Compound & Space group & Method & Result \\
\hline
Pt12Cr3Hf & No. 123 & r2SCAN & nearest neighbours (Cr–Pt) 2.73 Å; nearest neighbours (Pt–Pt) 2.75 Å; nearest neighbours (Hf–Pt) 2.78 Å \\
GaCo2Nb2 & No. 71 & r2SCAN & nearest neighbours (Co–Co) 2.29 Å; nearest neighbours (Co–Ga) 2.37 Å; nearest neighbours (Nb–Co) 2.55 Å \\